DFT results

The point defect Al_C in 4H-silicon carbide (P63mc) (on the 2b site with 4 Si neighbours at a mean 1.88 Å) was studied in DFT (r2SCAN) (remark: a lower state may be missing; the spin is unsure; this charge state isn't settled), where its m_loc(Al), q = +3, PAW-sphere projection equals 0.07 Bohr magnetons and its m_loc(Al), q = +1, PAW-sphere projection equals 0.21 Bohr magnetons. Within r2SCAN+rVV10, the point defect Al_i in zinc telluride (remark: the spin is unsure; a lower state may be missing; the guest may have taken a host atom's site; this charge state isn't settled) is found to have a m_loc(Al), q = +2, PAW-sphere projection of 0.01 Bohr magnetons.